compound; space group; case; theory; remark; result; lab value
LaPt2B; P6222; -; r2SCAN; -; net magnetization 0.00 μB/atom; -
Y2TaSnC2; P63/mmc; -; r2SCAN; -; net magnetization 0.00 μB/atom; -
Cr2MnC2; Pnma; -; r2SCAN; -; "site magnetic moment (max.) 2.17 Bohr magnetons; volume magnetization μ_0M 0.00 T; spin polarization ratio at the Fermi energy (absolute value) 0.00 %"; -
Ca2Ga2O5; Ima2; -; HSE06; -; net magnetization 0.00 μB/atom; -
SrAgTe2; P4/nmm; -; r2SCAN; -; "modulus of rigidity (G) 12 GPa; E-modulus 33 GPa"; -
Y2Zr4C3N3; P21/m; (001) facet, slab: large; r2SCAN; -; energy of hydrogen adsorption with the regularized-restored SCAN (r²SCAN) functional 0.10 eV; -
niningerite (magnesium sulfide); -; -; GW (G0W0 from r²SCAN); -; calculated band gap E_g 4.86 eV; -
SrAgCuGeS4; I-4; -; r²SCAN+rVV10; -; ΔE_f -0.91 eV/atom; -
RbCdAs; P4/nmm; -; HSE06; -; calculated band gap E_g 0.75 eV; -
Cu2AsSe3; Fdd2; -; r2SCAN; -; ΔE_f -0.13 eV/atom; -
SnTe4; I41/a; -; r²SCAN+rVV10, with faces that a learned potential relaxed and DFT didn't; -; nanoparticle formation energy ΔE_f at a size of 5 nm, using slab models relaxed only with a machine-learned interatomic potential 0.048 eV/atom; -
WFe39Co2Si12As4; Cmm2; -; r2SCAN; -; volume per atom 12.1 Å^3/atom; -
Zr3Sn2ON; P2/m; -; r2SCAN; -; ΔE_f -1.35 eV/atom; -
CdBeTe2; Pna21; -; r2SCAN; -; bulk modulus B 49 GPa; -
ZrSiS4; C2/m; -; r2SCAN; -; net magnetization 0.00 μB/atom; -
Ir2Mo3O12; R-3c; -; r2SCAN; -; "theoretical density 4.85 g/cc; formation energy ΔE_cp relative to the most competing phases 51 meV per atom; atomisation energy per atom 5.50 eV/atom"; -
B6AsP5; C2; (10-2) facet; r2SCAN; -; surface formation energy 1.99 J m⁻²; -
La3AlSb5; P63/mcm; -; r²SCAN+rVV10; -; net magnetization 0.00 μB/atom; -
NaPb14GdS16; I4/mmm; -; r²SCAN+rVV10; -; volume per atom 25.9 Å^3/atom; -
rhombohedral bismuth(III) selenide; -; -; vdW-DF3-opt2; -; "theoretical density 7.54 g/cc; formation energy ΔE_cp relative to the most competing phases -67 meV per atom"; density = 7.66 g/cm³ (rhombohedral, 293 K)
TiVO4; Pca21; -; r2SCAN; -; ΔE_f -2.93 eV/atom; -
CaSiF6; P4/nmm; -; r2SCAN; -; "theoretical density 2.85 g/cc; atomisation energy per atom 5.16 eV/atom"; CaSiF6 (phase not stated): density = 2.66 g/cm³ (291 K)
Sc2GeS4; Ima2; -; r2SCAN; -; volume per atom 21.4 Å^3/atom; -
Mn2Ge; P63/mmc; -; r2SCAN; -; net magnetization 0.00 μB/atom; -
La; P4/mmm; -; r²SCAN+rVV10; -; net magnetization 0.00 μB/atom; -
In3AsSe6; P-1; hydrogen interstitial; r²SCAN+rVV10, against HSE06's band edges; -; "ionisation energy of the defect's deepest level with respect to the closer band edge 0.30 eV; donor CTL below the CB minimum 0.30 eV; acceptor energy level E_A measured from the top of the valence band 1.11 eV; ΔE_form(H_i, q = +1) at the VBM 0.37 eV"; -
Ca2Ge7O16; P-4b2; neutral germanium vacancy; r2SCAN; -; change in net magnetic moment per vacancy 0.00 Bohr magnetons; -
SrLa2Co2ThO8; P4/mmm; (102) facet; r2SCAN; -; surface formation energy 0.97 J m⁻²; -
Ba4ZrW2O12; R-3m; ion: Cu, by: interstitial, directions: 1; r²SCAN (on a learned potential's structures, which DFT didn't relax again where its forces were small, with any size correction from that potential's own relaxations); here with no correction for the supercell's size; migration energy E_m of Cu_i along the easiest route 2.81 eV; -
Be2SeS; P3m1; -; HSE06; -; "calculated smallest direct gap 5.13 eV; theoretical density 3.42 g/cc; formation energy ΔE_cp relative to the most competing phases 26 meV per atom"; -
CdIn3SbTe4; Pa-3; -; r²SCAN+rVV10; -; net magnetization 0.00 μB/atom; -
MnTiN2; Pna21; (010) surface, slab: large; the study of adsorption in HSE06+D4 (starting from r²SCAN's structures); -; H adsorption energy (HSE06+D4) -0.79 eV; -